Crystal  Symmetry  Method  Result
TiMo2SnS8  C2/m  r²SCAN  density of electronic states g(E) within roughly 0.4 eV on either side of the Fermi level 0.476 states/eV per atom
Ag3Pb  Fm-3m  LDA  density of electronic states g(E) within roughly 0.4 eV on either side of the Fermi level 0.222 states/eV per atom; highest Γ-point phonon frequency of the simulation cell 130.7 cm^-1